Cd3 O8 V2 (No. 64)
functional: r2SCAN meta-GGA
distance between the nearest vanadium and oxygen atoms: 1.70 angstrom
distance between the nearest cadmium and oxygen atoms: 2.21 angstrom

C6H6KLiO7 (P-1)
functional: r²SCAN+rVV10
distance between the nearest hydrogen and oxygen atoms: 0.97 angstrom
distance between the nearest hydrogen and carbon atoms: 1.09 angstrom
distance between the nearest carbon and oxygen atoms: 1.23 angstrom
distance between the nearest lithium and oxygen atoms: 1.86 angstrom
distance between the nearest potassium and oxygen atoms: 2.68 angstrom

Br5 Ca1 Mn1 Tl1 (No. 15)
functional: r²SCAN+U+rVV10
distance between the nearest manganese and bromine atoms: 2.51 angstrom
distance between the nearest calcium and bromine atoms: 2.78 angstrom
distance between the nearest thallium and bromine atoms: 3.19 angstrom

Br1 N2 Ra2 (No. 15)
functional: r²SCAN+rVV10
NN N–N separation: 1.29 angstrom
distance between the nearest radium and nitrogen atoms: 2.62 angstrom
distance between the nearest radium and bromine atoms: 3.48 angstrom

β-SiBr4
functional: r²SCAN+rVV10
distance between the nearest silicon and bromine atoms: 2.19 angstrom

Ca1 Hf2 Rh3 (No. 123)
functional: r2SCAN meta-GGA
distance between the nearest hafnium and rhodium atoms: 2.69 angstrom
distance between the nearest calcium and rhodium atoms: 3.14 angstrom

Ba3 Ca2 Mo2 O12 Sr1 (No. 115)
functional: r2SCAN meta-GGA
distance between the nearest molybdenum and oxygen atoms: 1.90 angstrom
distance between the nearest calcium and oxygen atoms: 2.25 angstrom
distance between the nearest strontium and oxygen atoms: 2.93 angstrom
distance between the nearest barium and oxygen atoms: 2.94 angstrom

La8Nb7O22 (Ccc2)
functional: r2SCAN meta-GGA
distance between the nearest niobium and oxygen atoms: 2.10 angstrom
distance between the nearest lanthanum and oxygen atoms: 2.39 angstrom

O39 Sr16 Ti12 (No. 1)
functional: r²SCAN+U
distance between the nearest titanium and oxygen atoms: 1.77 angstrom
distance between the nearest strontium and oxygen atoms: 2.46 angstrom

Ag2Br3Cl6 (C2/c)
functional: r²SCAN+rVV10
distance between the nearest bromine and chlorine atoms: 2.36 angstrom
distance between the nearest silver and chlorine atoms: 2.55 angstrom

Co1 Sn2 Zr6 (No. 189)
functional: r2SCAN meta-GGA
distance between the nearest zirconium and cobalt atoms: 2.59 angstrom
distance between the nearest zirconium and tin atoms: 3.01 angstrom

B10 Gd3 Ni19 (No. 12)
functional: r2SCAN meta-GGA
NN B–B separation: 1.80 angstrom
distance between the nearest nickel and boron atoms: 2.03 angstrom
distance between the nearest gadolinium and nickel atoms: 2.78 angstrom
distance between the nearest gadolinium and boron atoms: 2.79 angstrom

K2 Mg1 P2 S6 (No. 14)
functional: r²SCAN+rVV10
distance between the nearest phosphorus and sulfur atoms: 2.02 angstrom
distance between the nearest magnesium and sulfur atoms: 2.61 angstrom
distance between the nearest potassium and sulfur atoms: 3.18 angstrom

DyTmAg2Se4 (Cmm2)
functional: r2SCAN meta-GGA
distance between the nearest silver and selenium atoms: 2.70 angstrom
distance between the nearest thulium and selenium atoms: 2.82 angstrom
distance between the nearest dysprosium and selenium atoms: 2.85 angstrom

Mg1 O9 Sr3 V2 (No. 164)
functional: r2SCAN meta-GGA
distance between the nearest vanadium and oxygen atoms: 1.78 angstrom
distance between the nearest magnesium and oxygen atoms: 2.03 angstrom
distance between the nearest strontium and oxygen atoms: 2.66 angstrom

C6H6BFO2 (No. 14)
functional: r²SCAN+rVV10
distance between the nearest hydrogen and oxygen atoms: 0.97 angstrom
distance between the nearest carbon and hydrogen atoms: 1.08 angstrom
distance between the nearest carbon and fluorine atoms: 1.36 angstrom
distance between the nearest boron and oxygen atoms: 1.37 angstrom
NN C–C separation: 1.38 angstrom

La6Si2Sb (Immm)
functional: r2SCAN meta-GGA
NN Si–Si separation: 2.41 angstrom
distance between the nearest lanthanum and silicon atoms: 3.09 angstrom
distance between the nearest lanthanum and antimony atoms: 3.36 angstrom

3R-LiTiS2 (R-3m)
functional: r2SCAN meta-GGA
distance between the nearest titanium and sulfur atoms: 2.48 angstrom
distance between the nearest lithium and sulfur atoms: 2.59 angstrom

Ge2 Mg1 Sr1 (No. 62)
functional: r2SCAN meta-GGA
NN Ge–Ge separation: 2.56 angstrom
distance between the nearest magnesium and germanium atoms: 2.70 angstrom
distance between the nearest strontium and germanium atoms: 3.25 angstrom

Y5Mg4 (P63/mcm)
functional: r2SCAN meta-GGA
distance between the nearest yttrium and magnesium atoms: 3.16 angstrom
NN Mg–Mg separation: 3.36 angstrom
NN Y–Y separation: 3.36 angstrom

Pd1 Pt6 Zn5 (No. 71)
functional: r2SCAN meta-GGA
distance between the nearest platinum and zinc atoms: 2.61 angstrom
distance between the nearest palladium and zinc atoms: 2.73 angstrom

Er1 Fe4 Ge2 (No. 136)
functional: r2SCAN meta-GGA
distance between the nearest iron and germanium atoms: 2.43 angstrom
distance between the nearest erbium and germanium atoms: 2.94 angstrom

Ba2 O6 Sc1 Sn1 (No. 225)
functional: r2SCAN meta-GGA
distance between the nearest tin and oxygen atoms: 2.06 angstrom
distance between the nearest scandium and oxygen atoms: 2.10 angstrom
distance between the nearest barium and oxygen atoms: 2.94 angstrom

Sc3 Ti4 (No. 176)
functional: r2SCAN meta-GGA
NN Ti–Ti separation: 2.90 angstrom
distance between the nearest scandium and titanium atoms: 3.00 angstrom